crystal & space group & theory & net magnetic moment μ [μB per atom] \\
\hline
TaKS$_3$ & Cmc2$_1$ & HSEsol & 0.0 \\